Simulation summary

- rutile SnO2, point defect Hf_Sn, zero net charge: hybrid DFT (HSE06) distance from Hf to O (the 2 nearest O) 2.07 Å, stretching force constant between Hf and O (the 2 nearest O) 5.6 eV/Å², distance from Hf to O (the 3rd to 6th nearest O) 2.07 Å, stretching force constant between Hf and O (the 3rd to 6th nearest O) 6.3 eV/Å²